Computed values

HSE06 (partly with r2SCAN force constants) + T-matrix and Boltzmann transport run on beta-SiC, substitutional Na on the Si site (Na_Si), charge state 0, 3 unpaired spins, defect concentration 1e20 cm⁻³ (remark: the same calculation in r2SCAN missed its lab check; leaves out scattering by the defect's spin or reorientation; may not be converged in the phonon mesh; the change in the bonds probably reaches beyond the atoms calculated; from a small supercell, whose images affect the defect strongly) finished: relative decrease in lattice thermal conductivity κL at 300 K = 59 %, defect-induced thermal resistivity at 300 K = 2.6 m K/kW